Calculated properties

| formula | case | method | remark | minimum Co–Co pair distance r_min [Å] | d_min(Co–Ti) [Å] | minimum Ti–Ti pair distance r_min [Å] |
|---|---|---|---|---|---|---|
| amorphous Co50Ti50 | melt-quenched, begun with parallel moments | DFT-PBEsol | a learned potential made the glass | 2.22 | 2.11 | 2.54 |